Simulation summary

Crystal, Space group, System, Functional, Remark, Result
Hf4TiMo, Amm2, at 2 GPa, r2SCAN meta-GGA, -, maximum first-shell Mo–neighbour separation r_max 2.927 angstrom; volume change -1.603 %
NbW₂Mo₃Co₇, R3m, -3.6% isotropic strain within the (0001) plane, r2SCAN meta-GGA, doubtful: two programs disagree under PBEsol, maximum first-shell Mo–neighbour separation r_max 3.046 angstrom
MoRu2Al6, Fmmm, -, r2SCAN meta-GGA, -, maximum first-shell Mo–neighbour separation r_max 3.192 angstrom
V₆Cr₂Mo₃In, Immm, at p = 12 GPa, r2SCAN meta-GGA, -, maximum first-shell Mo–neighbour separation r_max 3.005 angstrom; volume change -4.968 %
wolframite-type nickel molybdate, -, -2% isotropic strain within the (001) plane, HSE06 hybrid DFT, -, maximum first-shell Mo–neighbour separation r_max 2.123 angstrom; perpendicular strain ε⊥ along the (001) normal 1.571 %
Ti₄Mo₃, Cm, -2% isotropic strain within the (010) plane, r2SCAN meta-GGA, -, maximum first-shell Mo–neighbour separation r_max 3.276 angstrom; perpendicular strain ε⊥ along the (010) normal 1.661 %
molybdenum mononitride, Pnma, uniaxially strained by -2.4% along [001], r2SCAN meta-GGA, -, maximum first-shell Mo–neighbour separation r_max 2.205 angstrom; mean transverse normal strain 0.578 %